one Ta atom on free-standing pristine monolayer 1H-MoS2, at 6% biaxial tension, at the transition state for passing through by r2SCAN+rVV10 (remark: the top is a crossing of two electronic states) → deformation energy of the sheet 4.68 eV
amorphous oxide with a metal composition of In:Ga:Zn = 1:3:6, O atom (bonded to 1 Ga and 3 Zn; 2.94 Å from the defect) at an O vacancy holding two H (charge 0; as two H on metals; the missing O was bonded to 4 Zn; nearest metals Zn at 1.8 Å, Zn at 2.1 Å, Zn at 2.4 Å, Zn at 2.8 Å and Ga at 3.4 Å) by LAK on r2SCAN geometries (remark: such values missed their lab check; a learned potential made the glass; the sign means little, as η is near 1) → quadrupole coupling C_Q of ¹⁷O -2.04 MHz
decomposition of surface-bound MoO2Br2 to surface-bound MoO2Br and Br on Mo(110) with 14.3 coadsorbed Al atoms per nm², lateral cell area: 1.12 nm² by rev-vdW-DF2 → Mo-Br distance in the transition state (breaking bond) 3.09 Å, magnitude of the transition state's imaginary frequency (rigid slab) 29 cm-1, net Bader charge on the adsorbate in the transition state -3.88 e, zero-point correction to the forward barrier -0.01 eV
SiH2CH3 adsorbed on Si-terminated TaSi2(10-12) precovered with 7.9 Br per nm², 1.53 nm² cell by optB88-vdW//rev-vdW-DF2 (remark: the same calculation in rev-vdW-DF2 missed its lab check on clean surfaces; the surface itself rearranges; the layer rearranges into a higher form than its reference, and a lower one may exist; the layer has a lower arrangement that the search missed; may include a further rebuilding of the surface) → formation energy (against CH4(g), SiH4(g) and H2(g)) 0.42 eV, change in adsorption energy from the clean surface (positive if weaker) 1.04 eV
HfO2 (space group Pca21), Zr on Hf's site, charge -1, spin 1/2, about C1 symmetry, nucleus: Hf with 7 O at 2.07 to 2.34 Å, 3.27 Å from the atom with the most spin by DD-PBE0 on HSE06 geometries (remark: the electron may be partly the host's own) → net spin on the atom (in its Voronoi cell) 0.098 electrons
amorphous InGaZnO4 of low density (5.53 g/cm³), H atom (of a hydroxyl; nearest O at 0.993 and 1.83 Å; its O has Ga at 1.90 Å (which has 5 O), Zn at 2.10 Å (4 O), Zn at 2.13 Å (4 O)) at interstitial H (charge +1; as a hydroxyl; nearest metals Ga at 2.3 Å, Zn at 2.4 Å, Zn at 2.5 Å, Zn at 2.5 Å and Ga at 2.9 Å) by r²SCAN (remark: such values missed their lab check, which had only other elements; a learned potential made the glass) → quadrupole coupling C_Q of ²H 0.213 MHz, field-gradient asymmetry η 0.10
Br-substituted ZnTe (F-43m, 3.12% Br occupancy on the Te site, 5.6×10²⁰ cm⁻³), periodically repeated neutral impurity, at the pure host's r2SCAN+rVV10 lattice constants, SOC not included by HSE06 on r2SCAN geometries (remark: not checked against measurements; the Fermi level is uncertain; the sampled k-points may miss some valleys) → Fermi level above the conduction band edge 0.777 eV
α-cristobalite SiO2(101) with 4.9 single silanols per nm², band of the umbrella of CH3 bonded to C (mixed with the wag of CH2 bonded to C and N; 3 modes per cell) at the reacting site after the step O-SiMe3* + SiH2(NEt2)2 → O-SiH2(NEt2)* + SiMe3(NEt2) (earlier: SiMe3(NMe2) binds at O-H and loses NMe2 as HNMe2), 1.6 nm² cell by r2SCAN+rVV10 (remark: not checked against measurements; the product may have lower forms) → infrared intensity (per cell, field normal to the surface) 21 km/mol
bare Si0.5Ge0.5(100), with buckled dimers (p(2×2)), etch step (*Ge)(*GeCl)(*Si)SiCl → the surface without it + SiCl2(g) (SiCl2 leaving, with its neighbour's Cl; once the site has reacted with 1 Cl2), 1.22 nm² cell by rev-vdW-DF2//r2SCAN+rVV10 (remark: r2SCAN+rVV10 missed its lab check on desorption; for the first to leave a perfect terrace; one random arrangement of the alloy) → reaction energy (to the separated products) 3.68 eV
splitting of surface-bound N2H4 into surface-bound NH2NH and H on the rhodium (211) surface already carrying 1.7 ethylcyclopentadienyl ligands per square nanometer, lateral cell area: 1.78 nm² by rev-vdW-DF2 → N-H distance in the transition state (breaking bond) 1.58 Å, magnitude of the transition state's imaginary frequency (rigid slab) 917 cm-1, net Bader charge on the adsorbate in the transition state -0.06 e, zero-point correction to the forward barrier -0.25 eV
H_i near the interfaces of HfO2 with a SiO2 interlayer on Si(001), 4.8 Å into amorphous HfO2 from interface 2 = first SiO2/HfO2 boundary, +1 state bonded to 1 O, -1 state bonded to 3 Hf by HISS (remark: one site in one model; the H stays a proton, with its electrons on the stack's own atoms; the same calculation in HSE06 missed its lab check) → effective correlation energy U (charge 0) -2.72 eV
a-Si3N4 (NH2 areal density = 4.3 nm⁻², NH areal density = 4.3 nm⁻²), etch step (*N)2(*NH)Si(NH2) + HF(g) + NH3(g) → (*N)2(*NH)SiF + NH3(g) + NH3(g) (HF replacing NH2, with NH3 as the proton's relay), Si site, reactant r(Si-N) = 1.71, 1.71, 1.81, 1.85 Å, rupture of the 1.71 Å bond, A_cell = 1.16 nm² by transition-state theory on RPBE//r2SCAN+rVV10 (remark: r2SCAN+rVV10 missed its lab check on barriers; a proton is already shared or passed in the adsorbed state; its edge-sharing tetrahedra may be unusually reactive; one patch of a glass that a learned potential made; one site of one small amorphous model; the surface is metastable, as it has a lower form) → log10 of the rate constant of crossing the barrier in s⁻¹ (from the adsorbed state, 25 °C) -8.8, log10 of the rate constant of crossing the barrier in s⁻¹ (from the adsorbed state, 250 °C) 0.9, log10 of the rate constant of crossing the barrier in s⁻¹ (from the adsorbed state, 600 °C) 6.0
gaseous Ga(NMe2)3, name: tris(dimethylamido)gallium by G0W0@ωB97X-D3(BJ)//ωB97X-D3(BJ) (remark: not checked against measurements) → binding energy of occupied level 14 (counted from the highest, with levels of like energy grouped) 22.7 eV, binding energy of occupied level 15 (counted from the highest, with levels of like energy grouped) 25.2 eV, binding energy of occupied level 16 (counted from the highest, with levels of like energy grouped) 25.4 eV, binding energy of occupied level 17 (counted from the highest, with levels of like energy grouped) 27.3 eV
monoclinic (P21/c) Hf0.5Zr0.5O2 with La on 6.25% of the cation sites, Gd on 6.25% of the cation sites and compensating vacancies on 3.12% of the O sites, stress-free, one quasi-random Hf14Zr14La2Gd2O62 cell by LDA (remark: not checked against measurements) → mean optical permittivity 5.07
Pd at the coincidence boundary between Cu (111) and hexagonal wurtzite AlN (000-1) terminated by N, one solute per 0.72 nm² of interface, lattice-matched at 13:9 surface cells with a 13.9° twist, mismatch strain of -2.2% and -2.2% taken up by AlN by r²SCAN (remark: this method missed its lab check; an idealized interface, with no sites tried inside the AlN; the cell's two interfaces act on each other across the thin layer; the fracture surfaces are metastable; the conductor would break within itself first) → Rice-Wang change in the work of separation per solute atom (negative if embrittling) (solute on the Cu fracture surface) -0.30 eV, change in the work of separation per area (solute on the Cu fracture surface) -0.07 J/m²
hexagonal La2O3 (space group P-3m1), Sn on La's site, net spin 0 μB at charge +1 and 1 μB at charge 0, in a metastable form at charge +1 by HISS (remark: one charge is never the lowest (negative U); the host also self-traps holes; such barriers missed their lab check, and real ones can be far lower) → classical capture barrier from the configuration-coordinate curves (hole capture at charge 0) 1.03 eV, Marcus capture barrier (hole capture at charge 0) 0.62 eV